First-principles data

| Compound | Space group | Method | Result |
|---|---|---|---|
| HoAu₂Si₂ | I4/mmm | r²SCAN | plasma frequency 4.98 eV; RMS Fermi velocity 8.39 ×10⁵ m/s; interconnect figure of merit ρλ 17.6 ×10⁻¹⁶ Ω m²; lowest Drude plasma frequency 4.78 eV; largest intraband plasma frequency 5.08 eV; figure of merit ρλ along the optimal transport axis 16.4 ×10⁻¹⁶ Ω m² |
| MnPtGe | P-6m2 | r²SCAN | CIE L* 77; colour parameter a* -2; color parameter b* 0.00; C* value in CIELAB color space 2 |